Simulation summary

| Crystal | Space group | System | Method | Result | expt. |
|---|---|---|---|---|---|
| BP | P-6m2 | started as WC type | DFT-LDA | average DOS within approximately ±0.2 eV of the Fermi level 0.297 states/eV per atom; average band velocity magnitude at E_F 15.09 10⁵ m/s | - |
| gallium monoarsenide | - | - | DFT (PBE) | density 5.051 g/cm3; mean nearest-neighbor separation 2.490 Å; cell length a 5.751 Å; mean distance d_avg of the 4 nearest atoms from the As site 2.490 Å | density = 5.32 g/cm³ (cubic, 298 K), a = 5.65 Å (unstrained) |